Computed values

formula & symmetry & case & theory & remark & result & observed \\
\hline
Ge3HfSi2 & #119 & - & PBE & - & calculated band gap Eg 0.00 eV & - \\
Ga2AlSb3 & P3m1 & - & PBEsol & - & elastic modulus C33 104.3 GPa; elastic modulus C44 26.60 GPa & - \\
AlBNAs & P3m1 & - & r2SCAN+rVV10 & - & average volume per atom 14.0 Å³/atom & - \\
ordered KSn0.5Ge0.5I3 & #6 & - & PBEsol & doubtful & harmonic average of the effective mass of holes over crystal directions 0.349 m_e & - \\
WC-type niobium mononitride & - & - & PBEsol & - & elastic modulus C33 811.3 GPa; elastic modulus C44 234.6 GPa & - \\
Ge & I4/mmm & - & PBE & doubtful & elastic modulus C44 31.15 GPa; Poisson's ratio (Hill) 0.213; Vickers hardness HV from an empirical formula 4.825 GPa; polycrystalline longitudinal sound velocity 4.347 km s⁻¹; S-wave velocity of the polycrystalline material 2.625 km s⁻¹; θD from the mean sound velocity 291.6 K & Ge (Fd-3m): Poisson's ratio 0.28, microindentation hardness 7.644 GPa, longitudinal speed of sound 5.18 km/s (293 K), transverse speed of sound 3.1 km/s (293 K); Ge (phase not stated): Debye temperature 367 K (100 K, calorimetric) \\
3C-silicon carbide & #216 & - & Tersoff (force field) & - & E − E(R3m) 0.00 meV/atom & - \\
AgZn & P-6m2 & - & MACE-MPA-0 (machine-learned potential) & - & bulk modulus K 80 GPa & - \\
BiS6Sb3 & - & two-dimensional (2D) nanosheet & LDA & - & EA 5.36 eV & - \\
Sn2Ge3SeTe4 & Cm & - & PBE & doubtful: the gap is so narrow that the bands may be crossed or inverted & calculated band gap Eg 0.12 eV & - \\
Al2BiLaO6 & #155 & at 7.5 GPa & CHGNet 0.3.0 (machine-learned potential) & - & average volume per atom 10.7 Å³/atom & - \\
ordered Zr0.75Ti0.25O2 & #215 & - & PBE & - & calculated band gap Eg 3.49 eV & - \\
Y6SiC2Pb & P4/mmm & - & LDA & - & average volume per atom 21.6 Å³/atom & - \\
CsCl-type lithium auride & #221 & +3% biaxial strain in the (111) plane & r2SCAN & - & density 11.06 g/cm^3; mean distance to the closest neighbouring atom 2.636 Å; d_min(Li–first shell) 2.636 Å & - \\
LaO6SbTi2 & #8 & - & SevenNet-l3i5 (machine-learned potential) & - & shear modulus (VRH average) 47.27 GPa; Hill Young's modulus EH 118.8 GPa; Poisson's ratio (Hill) 0.256; polycrystalline longitudinal sound velocity 4.989 km s⁻¹; S-wave velocity of the polycrystalline material 2.857 km s⁻¹; θD from the mean sound velocity 402.2 K & - \\
AuCu6InS4 & #148 & - & PBEsol & doubtful & density of states within about 0.4 eV of the Fermi energy 0.220 states/eV per atom & - \\